DFT results

InGa2AlP4(11-20) surface in P3m1 (7.8 Å film) was studied in BLYP+D3(BJ) (remark: doubtful: it includes the strain energy of another functional's geometry), where its surface energy equals 1.01 J/m2.